Calculated properties

According to MACE-MPA-0 (machine-learned potential), Li3NbSe2Te2 in Cmm2, #35 (remark: without LO-TO splitting) has a highest zone-center phonon of 391 cm-1.
According to hybrid DFT (HSE06), Mg2YCu2 in I4/mmm, #139 (same cell size and shape as Mg2YPd2) (remark: without LO-TO splitting) has a highest zone-center phonon of 325 cm-1.
According to hybrid DFT (HSE06), ScBi2S4Br in C2/m (remark: without LO-TO splitting) has a highest zone-center phonon of 310 cm-1.
According to SevenNet-0 (machine-learned potential), AgZn2InS4 in I-42m, #121 (remark: without LO-TO splitting) has a highest zone-center phonon of 293 cm-1.
At the MACE-MPA-0+D3(BJ) (machine-learned potential) level, Cd5HgSe4Te2 in P3m1 (+1.5% uniaxial strain along [11-20]) (remark: without LO-TO splitting) shows a highest zone-center phonon of 182 cm-1.
At the DFT (r2SCAN) level, Ga2AlAs3 in P3m1, #156 (+2.4% (0001) biaxial strain) (remark: without LO-TO splitting) shows a highest zone-center phonon of 373 cm-1.
At the PET-MAD-S 1.6 (machine-learned potential) level, cubic Hf3N4 in I-43d, #220 ([110] axis strained uniaxially by -3%) (remark: without LO-TO splitting) shows a highest zone-center phonon of 683 cm-1.
At the rVV10 level, As4S3O in P1, #1 (+3% (001) biaxial strain) (remark: without LO-TO splitting) shows a highest zone-center phonon of 443 cm-1.